First-principles data

NiAs-type NbS, (10-10)-oriented surface by r2SCAN meta-GGA -> workfunction 4.07 eV
orthorhombic Pd4GeSb (Pnma), (110)-oriented surface by RPBE -> workfunction 4.43 eV
orthorhombic Ag5Pd6Sb (Immm), (012)-oriented surface by r2SCAN meta-GGA -> workfunction 4.42 eV
tetragonal Au4Pd4Sc (I4/mmm), (101)-oriented surface by r2SCAN meta-GGA -> workfunction 4.88 eV
tetragonal SnAg2Lu2 (P4/mbm), (310)-oriented surface by r2SCAN meta-GGA -> workfunction 3.87 eV
Cr3Si-type PtTi3, (210)-oriented surface by r2SCAN meta-GGA -> workfunction 3.94 eV
LaNd2Co (Pnma), (011) surface by r2SCAN meta-GGA -> workfunction 2.60 eV
tetragonal Zr2HfGe2 (P4/mbm), (201)-oriented surface by r2SCAN+rVV10 -> workfunction 4.21 eV
L12 Al3Dy, (221)-oriented surface by r2SCAN meta-GGA -> workfunction 3.86 eV
tetragonal PbLa2Te (P4/mmm), (110)-oriented surface by r2SCAN+rVV10 -> workfunction 3.50 eV
hexagonal Hf2Te (P63/mmc), (0001)-oriented surface by r2SCAN meta-GGA -> workfunction 4.80 eV
Lu6Al2C (P4/mmm), (201) surface by r2SCAN+rVV10 -> workfunction 3.26 eV
CaHfIr2 (P4/mmm), (001) surface by DFT (PBEsol) -> workfunction 1.99 eV
La4Ir (I41/amd), (112) surface by DFT (PBEsol) -> workfunction 2.62 eV
tetragonal Mn3Si4 (I4/mmm), (107)-oriented surface by r2SCAN meta-GGA -> workfunction 4.60 eV
orthorhombic CoErC2 (Amm2), (100)-oriented surface, NM calculation by r2SCAN meta-GGA -> workfunction 2.25 eV